Calculated properties

PBE+D3 gives the (10-10) surface of GaAl [R-3m] (5.0 Å film) (remark: doubtful) a DOS within ~0.2 eV of E_F of 0.526 states/eV per atom.
r²SCAN gives Ti₃SeS₂ [Cm] (remark: doubtful) a DOS within ~0.2 eV of E_F of 0.161 states/eV per atom.
GGA-PBE gives Sn₂Ag₂Co [P6̄m2] a DOS within ~0.2 eV of E_F of 0.411 states/eV per atom.
GGA-PBE predicts that the (100) facet of NiPdSi₂ [P2₁] (film thickness 4.5 Å) has a DOS within ~0.2 eV of E_F of 0.407 states/eV per atom.
PW91 predicts that the (101̄0) facet of rubidium graphite (RbC₈) [P6/mmm] (film thickness 8.5 Å) has a DOS within ~0.2 eV of E_F of 0.467 states/eV per atom.
GGA-PBE predicts that the (101̄0) facet of hexagonal rhenium diboride (film thickness 10.1 Å) has a DOS within ~0.2 eV of E_F of 0.284 states/eV per atom.
optB88-vdW gives the (101) facet of IrZr₂ [I4/mcm] (film thickness 10.6 Å) a DOS within ~0.2 eV of E_F of 1.165 states/eV per atom.
r²SCAN+D3(BJ) gives YBr [P-3m1] a DOS within ~0.2 eV of E_F of 1.385 states/eV per atom and an average Fermi velocity of 2.009 10⁵ m/s.
LDA gives an isolated sheet of HfSTe [P3m1] (3-layer) a DOS within ~0.2 eV of E_F of 0.239 states/eV per atom.
PBE+rVV10L predicts that the (100) facet of ordered W₀.₅Mo₀.₅N [Pnnm] (film thickness 4.9 Å) has a DOS within ~0.2 eV of E_F of 0.444 states/eV per atom.
GGA-PBE predicts that the (010) facet of Ta₃CN₂ [Amm2] (film thickness 13.7 Å) has a DOS within ~0.2 eV of E_F of 0.367 states/eV per atom.
r²SCAN predicts that the (010) facet of Al₆NbTi [C2/m] (film thickness 3.8 Å) has a DOS within ~0.2 eV of E_F of 0.809 states/eV per atom.
optB88-vdW predicts that the (101̄0) facet of Zr₃CN₂ [P3̄m1] (film thickness 11.3 Å) has a DOS within ~0.2 eV of E_F of 0.324 states/eV per atom.
GGA-PBEsol predicts that the (110) surface of Nb5CN4 [I4/m] (9.9 Å film) has a DOS within ~0.2 eV of E_F of 0.435 states/eV per atom.
PW91 gives the (010) surface of Ti2SiGe [C2/m] (7.3 Å film) a DOS within ~0.2 eV of E_F of 0.797 states/eV per atom.
GGA-PBEsol gives the (111) facet of L12 trinickel silicide (film thickness 8.1 Å) a DOS within ~0.2 eV of E_F of 1.034 states/eV per atom.
LDA predicts that Ta2SiS2 [R-3m] has a DOS within ~0.2 eV of E_F of 0.361 states/eV per atom.
GGA-PBE predicts that a (110) film of AuIn2 (about 9 Å thick) has a DOS within ~0.2 eV of E_F of 0.398 states/eV per atom.
GGA-PBEsol predicts that the (110) surface of Ru2GaAl [P4/mmm] (6.3 Å film) has a DOS within ~0.2 eV of E_F of 0.998 states/eV per atom.
GGA-PBEsol gives the (110) facet of Zr₂CO [P4/mmm] (film thickness 6.9 Å) a DOS within ~0.2 eV of E_F of 0.386 states/eV per atom.
SCC-DFTB (tight binding) predicts that the (10-10) surface of 4H-Ag [P63/mmc] (4.9 Å film) (remark: doubtful) has a DOS within ~0.2 eV of E_F of 0.282 states/eV per atom.
GGA-PBE predicts that CuNiCo [Imm2] has a DOS within ~0.2 eV of E_F of 1.180 states/eV per atom, an average Fermi velocity of 2.360 10⁵ m/s, a DOS spin polarization near E_F of -73.09 % and a maximum site-projected spin moment of 1.789 μB.
rVV10 gives an isolated sheet of CoSBr [Pmmn] (1 layer thick) a DOS within ~0.2 eV of E_F of 0.312 states/eV per atom.
LDA predicts that the (111) facet of iron (Fe) [Fm3̄m] (film thickness 15.7 Å) (remark: doubtful) has a DOS within ~0.2 eV of E_F of 1.838 states/eV per atom.
RPBE gives the (110) surface of ScVAl2 [Pmmm] (9.1 Å film) a DOS within ~0.2 eV of E_F of 1.198 states/eV per atom.
r²SCAN gives an isolated sheet of niobium diselenide (NbSe₂) [P6₃/mmc] (1 layer thick) a DOS within ~0.2 eV of E_F of 0.870 states/eV per atom.
GGA-PBE predicts that the (101̄0) facet of ordered W₀.₅Mo₀.₅C [P3̄m1] (film thickness 10.1 Å) has a DOS within ~0.2 eV of E_F of 0.390 states/eV per atom.
LDA predicts that the (110) facet of Ti₂Hf [C2/m] (film thickness 8.8 Å) has a DOS within ~0.2 eV of E_F of 1.411 states/eV per atom.
GGA-PBEsol predicts that the (010) facet of CoScSi [Pnma] (film thickness 5.9 Å) has a DOS within ~0.2 eV of E_F of 0.922 states/eV per atom.
r²SCAN gives the (0001) facet of Ga₃Ni₂ [P3̄m1] (film thickness 14.8 Å) a DOS within ~0.2 eV of E_F of 0.246 states/eV per atom.
WC predicts that the (112̄0) facet of NiAl₂ [P3̄m1] (film thickness 9.7 Å) (remark: doubtful: the k-mesh, or the interpolation on it, may be too coarse) has a DOS within ~0.2 eV of E_F of 0.559 states/eV per atom.
GGA-PBEsol predicts that the (010) surface of TiTa [Cmmm] (13.7 Å film) has a DOS within ~0.2 eV of E_F of 1.729 states/eV per atom.